ωB97M-V//PBE0-D3(BJ) gives the gas-phase reaction SiH3I → SiHI + H2 (remark: this method missed its lab check on main-group barriers) an activation enthalpy at 298 K (one step) of 245.8 kJ/mol.
r²SCAN+rVV10//rev-vdW-DF2 predicts that the reaction cyclo[C(C(C)(CH3))CHCHC(CH2)CHCH]* + O* → cyclo[C(C(C)(CH3))CHCC(CH2)CHCH]* + OH* on Ru(0001) (remark: the same calculation in rev-vdW-DF2 missed its lab check) has an activation barrier from the separately adsorbed reactants of 1.89 eV.
DD-RSH-CAM gives Ge on In's site in wurtzite InN (space group P63mc) (remark: a further charge may be stable; this method missed its lab check) a highest stable charge of 1 e and a lowest stable charge of 0.00 e.
r²SCAN + T-matrix and Boltzmann transport predicts that P incorporated on the B sublattice in c-BN (charge +1, 1 unpaired electron, no free-carrier scattering, 1e20 defects/cm³) (remark: this method missed its lab check on dopants that give free carriers; the defect's scattering is probably a little low; leaves out scattering by the defect's spin or reorientation) has a lattice thermal conductivity at 300 K (with only the defect's force-constant change) of 585 W/(m K).